First-principles data

We ran r2SCAN+rVV10 on the reaction Ru(EtCp)2 → C14H17Ru* + H* (by C-H scission; Ru(EtCp)2 = bis(ethylcyclopentadienyl)ruthenium) at a full inhibitor layer of diethyl disulfide (bound by Et2S2 → 2 C2H5S*; 2.5 per nm²), less one molecule per cell, on Ru(0001) (clean surface) (lateral cell area: 1.57 nm²) and found that its d(C–H) of the reacting pair at the TS is 1.50 Å, its d(H–Ru) of the reacting pair at the TS is 2.08 Å and its d(C–Ru) of the reacting pair at the TS is 2.17 Å.